Calculations on a Ga atom (bonded to 4 O; 2.46 Å from the defect) at an O vacancy holding two H (charge +2; as one H on metal and a hydroxyl; the missing O was bonded to 2 In and 1 Zn; nearest metals In at 2.0 Å, Zn at 2.5 Å, Zn at 2.8 Å, Zn at 3.7 Å and Ga at 4.0 Å) in amorphous InGaZnO4 of low density (4.75 g/cm³) with LAK on r²SCAN geometries (remark: such values missed their lab check; a learned potential made the glass; includes a lasting rearrangement of the glass) yield a ⁷¹Ga quadrupole coupling constant (C_Q) of 21.6 MHz.
Calculations on P21/c-phase ZrO2 with 6.25% of the cation sites taken by Ta and 3.12% of the anion sites taken by N (stress-free, Zr30Ta2O62N2 SQS supercell, one configuration) with HSE06 yield an ε_r^S (static, mean) of 19.8, a minimum principal static dielectric constant (clamped, constant strain) of 16.4, an intermediate principal static dielectric constant (strain-clamped) of 21.1 and a largest principal static dielectric constant at fixed strain of 22.1.
Calculations on the Cr–Sn pair (neutral atoms, isolated) (lowest-energy state found, zero impact parameter, as a function of c.m. collision energy) with scalar-relativistic PBE0 (remark: not checked against measurements) yield a closest-approach distance at 1000 eV of 0.610 angstrom and a closest-approach distance at 3000 eV of 0.4299 angstrom.
With optB88-vdW//PBE0-D3(BJ), we obtain for the gas-phase reaction Al(acac)(CH3)2 → Al(acac)(CH3) + CH3 (acac: acetylacetonate) (remark: not checked against measurements) an enthalpy of reaction at 298 K of 318.2 kJ mol⁻¹.
With r²SCAN+rVV10, we obtain for a C atom (in C4F5; bonded to F and 2 C) of reacted hexafluorobutadiene (split into C4F5 (on Co and Si) and F (on Si)) on clean CoSi2(111) surface with Si–Co–Si trilayer termination (adsorption density 0.91 nm⁻²) (remark: other products may be lower) a length of the C–F bond of 1.33 angstrom, a smallest bonded C–C distance of 1.34 angstrom, a longest C-C bond distance of 1.48 angstrom and a perpendicular height above the outermost heavy atom of the adsorbate-free substrate of 2.3 angstrom.
Calculations on the gas-phase dissociative electron attachment e⁻ + CrO2Cl(NH2) → CrO2Cl⁻ + NH2 with r²SCAN-D4//ωB97X-D3(BJ) (remark: not checked against measurements; the double hybrid and the other functionals disagree) yield a 0 K thermochemical threshold energy of 0.04 eV.
With B2GP-PLYP-D3(BJ)//ωB97X-D3(BJ), we obtain for the reaction W(CO)2(NO)(g) → W(CO)2(g) + NO(g) (remark: not checked against measurements; spin-contaminated) a bond dissociation energy D_0 of 3.48 eV.
Calculations on an O atom (bonded to 2 In and 2 Zn; 2.82 Å from the defect) at an O vacancy (charge +2; the missing O was bonded to 2 In and 2 Zn; nearest metals Zn at 1.8 Å, Zn at 2.4 Å, In at 2.6 Å, Zn at 2.6 Å and In at 2.7 Å) in amorphous indium zinc oxide with an atomic In:Zn ratio of 1:3 with HSE06 on r²SCAN geometries (remark: such values missed their lab check; a learned potential made the glass) yield a ¹⁷O quadrupolar coupling constant C_Q of 5.28 MHz.
With r2SCAN, we obtain for S diffusion along the Σ5(310)[001] STGB in fcc Ag (remark: this method missed its lab check; may depend on the cell's width) a migration activation energy E_m of interstitial(cy) S parallel to [1-30] of 0.69 eV.
With r²SCAN+rVV10, we obtain for clean MgO(100) with adsorbed TaCl5 (molecular adsorption, coverage 0.71 nm⁻²) (remark: not checked against measurements; a bond of the surface opens) an adsorption energy E_ads (negative = exothermic) of -2.82 eV.
With r²SCAN+rVV10, we obtain for the band of the rock of SiH2 bonded to two Si (mixed with the rock of GeH2 bonded to two Si; one mode per cell) at the reacting site before the step H* + H* → H2(g) (with both atoms from the first of two neighbouring top atoms that aren't dimerised (SiH-H and GeH-H); each site atom also has an outer H) on H:Si(001)-2×1 (slab model with a cell area of 2.4 nm²) (remark: not checked against measurements; this method's intensities are noisy on Si and Ge, and weak ones by twofold or more; less sure, as it couples to atoms that were held) an infrared intensity per cell for polarization perpendicular to the surface of 0.1 km/mol.
Calculations on a neutral P atom on Si's site in H-covered 3C-SiC(001)-2×1 (1.52 nm² cell) with r²SCAN+rVV10 (remark: this method missed its lab check; a carrier lies partly on the slab's underside) yield a segregation energy from the ninth to the top atomic layer, negative if favourable of -0.37 eV, an energy change on moving the atom from the ninth to the third layer, between dimer rows of 0.12 eV, a layer-9-to-layer-3 segregation energy, beneath-dimer-row position, negative values favour segregation of 0.08 eV and a segregation energy from the ninth atomic layer to the top atomic layer, with that site's H gone to the gas as ½ H2 (negative if favourable) of -1.31 eV.
Calculations on Ni substituting for Sc at the Σ5 (210)[001] symmetric tilt grain boundary in L12 Al3Sc (0.89 solute atoms per nm²) with PBEsol (remark: not checked against measurements) yield an energy of segregation from the same kind of site in bulk Al3Sc to the most stable site (negative if bound) of -1.13 eV.
With HSE06, we obtain for a near-interface Ge2O≡Ge• center with added H in Al2O3/Ge(001) (0.2 Å from the bottom Al2O3/Ge(001) interface (interface 2), on the Ge side) (remark: one site in one model) a total spin magnetic moment (q = 0) of 0.00 μB.
With r2SCAN, we obtain for an O atom (bonded to 3 In; 3.61 Å from the defect) at an O vacancy holding one H (charge +1; as H on metal; the missing O was bonded to 2 In and 1 Ga; nearest metals In at 2.0 Å, In at 2.2 Å, Ga at 2.9 Å, In at 3.3 Å and In at 3.9 Å) in a-InGaZnO (In:Ga:Zn = 4:1:1) (remark: not checked against measurements; a learned potential made the glass; includes a lasting rearrangement of the glass; without the cell's charged background, about 0.2 eV higher per unit of positive charge; with the core hole its sign may differ) an initial-state ΔBE(O 1s) vs. the O mean in the defect-free film of -0.56 eV and an O 1s BE shift (initial state only, same atom, defective minus pristine) of -0.08 eV.
Calculations on an oxygen–silicon divacancy (Vac_O–Vac_Si) in quartz (SiO2) [#154] (N↑ − N↓ equivalent to 0 μB at q = +2 and 1 μB at q = +1, higher-lying local minimum at q = +2) with HSE06 (remark: a lower electronic state was found; it has rearranged away from the named sites; one charge is never the lowest (negative U); an unsure charge correction; other motions may carry the capture; the carrier changes its orbital on the way; one vibration describes it poorly; from an extrapolated curve; such barriers missed their lab check, and real ones can be far lower) yield a Marcus barrier for electron capture in charge state +2 of 0.40 eV.
With r²SCAN-D4//ωB97X-D3(BJ), we obtain for the reactant complex of the gas-phase abstraction Rh(Me-amd)(CO)2 + OH → Rh(CH3NC(CH3)NCH2)(CO)2 + H2O (doublet; Me-amd: N,N'-dimethylacetamidinate) (remark: not checked against measurements) a H_rel (298 K, separated reactants as zero) of -125.8 kJ mol⁻¹.
Calculations on the elementary step CCHCHCCCH2CC* + * → CCHCHCCCHCC* + H* on Ir(211) with non-spin-polarized r²SCAN+rVV10//rev-vdW-DF2 in VASP (remark: the same calculation in rev-vdW-DF2 missed its lab check; these minima needn't be the lowest) yield a forward activation energy from the local minimum immediately preceding the transition state of 0.774 eV and a reverse E_a from the product-side minimum next to the TS of 0.298 eV.
Calculations on a free-standing (001) slab of polar orthorhombic (Pca21) HfO2 with 6 cation layers (polar axis along c, 4 H2O adsorbed on each surface and 1 H⁺ transferred from the positive to the negative surface per 26 Å² cell) with LDA on r²SCAN+rVV10 geometries (remark: not checked against measurements; some molecules are loosely bound and turn easily; sensitive to the arrangement of H) yield a vacuum level of the positively polarized surface relative to the negatively polarized surface of -0.08 eV.
Calculations on interstitial O in amorphous In-Ga-Zn oxide (In:Ga:Zn = 2:3:1) (at a site where it rests at charge 0 as a peroxide ion, with O bonded to In at 2.13 Å, In at 2.19 Å, and O bonded to Ga at 2.00 Å, Zn at 2.01 Å, Fermi level at the conduction band minimum, against ½O2) with HISS (remark: a learned potential made the glass; not checked against measurements, and a related check on crystals missed; one site in one model) yield a formation energy in charge state 0 of 0.83 eV and a formation energy in charge state -2 of -1.57 eV.
Calculations on perovskite BaTiO3 ((001) film at +1% biaxial strain, space group Amm2) with r²SCAN+rVV10 (remark: not checked against measurements) yield a strain-induced energy change ΔE from the zero-stress state of 4.1 meV per formula unit and an avg. in-plane stress (tensile +, compressive −) of 0.9 GPa.
With ωB97M-V/SMD//B3LYP-D4, we obtain for TS3 (aqueous Si–Ge cleavage by NH2O⁻, Si(GeH3)(OH)2-GeH3 cluster model of SiGe) (3 further explicit waters, etchant at 1 mol/L, associative path; at this point: H transfer) an IAO-derived charge of the silicon center of 1.53 e and a leaving-germanium IAO charge of -0.10 e.
With r²SCAN-D4/SMD//B3LYP-D4, we obtain for H2O2 oxidation of the Si–H bond of the Si model cluster Si(SiH3)2F–H in water (3 extra explicit H2O, [etchant] = 1 M, multistep oxidation pathway) (remark: this method missed its lab check; in ωB97M-V/SMD it lies below a neighboring minimum, so is no barrier from that side) a relative Gibbs energy of TS1 (Si-O bond forming and H transfer, 25 °C, separated reactants taken as zero) of 26.4 kJ mol⁻¹.
Calculations on orthorhombic MoRhP [#62] (DFT-r2SCAN optimised structure, b_0 < a_0 < c_0) with PBEsol + Boltzmann transport with a constant mean free path (remark: the same calculation in r2SCAN missed its lab check; the mean Hall coefficient's sign depends on the scattering that is assumed; so anisotropic that a polycrystal's value can lie far from the mean) yield a 295 K ordinary Hall coeff. (low field, B along a, − for electrons, + for holes) of 6.44 ×10⁻¹⁰ m³/C, an ordinary Hall coefficient R_0 at 295 K in a weak field parallel to b (negative for electron-like carriers) of -14.8 ×10⁻¹⁰ m³/C, a R_H (ordinary, B → 0, B ∥ c, T = 295 K, negative if electron-like) of -5.22 ×10⁻¹⁰ m³/C and a direction-averaged ordinary low-field Hall coefficient R_H at 295 K (negative for electrons) of -4.51 ×10⁻¹⁰ m³/C.
With HSE06 ΔSCF on r²SCAN+rVV10 geometries, we obtain for an O atom (in CH3O; bonded to C, and to Ga of the surface) of reacted MeOH (split into CH3O (on Ga) and H (on N)) on bare GaN(10-10) (coverage 1.01 per nm²) (remark: its lab check passed, but had no case like this; other products may be lower) a BE(O 1s) relative to E_vac of the surface prior to adsorption (single-line experimental calibration) of 535.29 eV.
With rev-vdW-DF2//r²SCAN+rVV10, we obtain for the reaction [C4H7O2]* + Ru(tmm)(CO)3 → [C4H7O2]Ru(tmm)(CO)2* + CO (Ru(tmm)(CO)3 = tricarbonyl(trimethylenemethane)ruthenium) at a full inhibitor layer of butanoic acid (bound by nPrCOOH + NH2* → C4H7O2* + NH3; 4.3 per nm²), less one molecule per cell, on non-crystalline Si3N4 with 4.3 surface NH2 and 4.3 surface NH per square nanometer (1.16 nm² periodic slab model) (remark: not checked against measurements; its edge-sharing tetrahedra may be unusually reactive; one patch of a glass that a learned potential made; the slab has a lower form) a reaction energy with the products still adsorbed, referenced to the separated reactants of 1.41 eV and an energy of the separated products relative to the separated reactants of 1.41 eV.
Calculations on CH3C adsorbed on Mo(111) (periodic surface cell of 1.2 square nanometres) with rev-vdW-DF2 yield a work function at a coverage of 0.8 per nm² of 4.05 eV, a mean Bader charge per adsorbate at 0.8 per nm² of -1.00 e, a work function at a coverage of 1.7 per nm² of 3.87 eV, a mean Bader charge per adsorbate at 1.7 per nm² of -1.04 e, a work function at a coverage of 3.3 per nm² of 3.51 eV and a mean Bader charge per adsorbate at 3.3 per nm² of -1.05 e.
Calculations on interstitial O at the coincidence interface of B20 CoSi(001) with N-terminated TiN(111) (one solute atom per 1.15 nm², matched at 6:15 surface cells, rotated by 0°, TiN strained by 1.5% and -2.4%) with RPBE (remark: not checked against measurements; an idealized interface, with no sites tried inside the TiN; the host has moments that may be an artifact; the interface was relaxed in a higher electronic state) yield an interstitial segregation energy from bulk CoSi at the lowest-energy segregation site (negative if exothermic) of -3.05 eV.
Calculations on the gas-phase oxidative addition CoCp(CO) + CH4 → CoH(CH3)Cp(CO) with ωB97M-V//ωB97X-D3(BJ) (remark: this method missed its lab check on activation energies) yield a H(TS) − H(separated reactants) at 298 K on the singlet (S = 0) surface of 88.0 kJ mol⁻¹.
With ωB97M-V/C-PCM//B3LYP-D4 with no outer waters and a literature proton hydration energy, we obtain for the aqueous equilibrium [Fe(NH3)(H2O)5]³⁺ ⇌ [Fe(NH3)(OH)(H2O)4]²⁺ + H⁺ (remark: the same calculation in ωB97M-V/SMD missed its lab check) a pKa (25 °C) of -13.7.
Calculations on Al replacing In (Al_In) in zinc-blende InAs [#216] (electrically neutral) with PBEsol (remark: the host's gap nearly or wholly closes in this functional) yield an Al self-force constant (same in all directions) of 8.2 eV/Å².
With rev-vdW-DF2, we obtain for CHC/TaSi2(10-12) adlayer system with Si termination (periodic surface cell of 1.53 square nanometres) (remark: not checked against measurements; the surface itself rearranges) an average formation energy per adsorbate at a coverage of 6.5 nm⁻², relative to gas-phase CH4 and H2 of 2.82 eV, an average formation energy per adsorbate at a coverage of 9.2 nm⁻², relative to gas-phase CH4 and H2 of 3.08 eV and an average formation energy per adsorbate at a coverage of 11.8 nm⁻², relative to gas-phase CH4 and H2 of 3.42 eV.